First-principles data

Formula, Space group, Case, Theory, Remark, Magnetic moment [μB per atom]
Co1 Mg1 Mn2, F4̄3m, -, GGA-PBEsol, not the ground state, 1.8
Co1 Rh1, Pnma, -, GGA-PBEsol, -, 1.0
As1 Mn1 Mo1, P4/nmm, -, DFT-LDA, not the ground state, 0.8
Cu1 Mo2 O8 Zn1, P1̄, at 16 GPa, r2SCAN meta-GGA, -, 0.1
Fe3 Ir1 Pt2 Rh2, Fmmm, -, DFT-LDA, -, 1.2
O2 Pb1 V1, R3̄m, collinear uudd ordering, HSE06 hybrid DFT, -, 0.0
Ca2 Co2 N3, C2/m, -, MVS, -, 0.7
Co3AgCu2Au2, R3m, -, r2SCAN meta-GGA, -, 0.7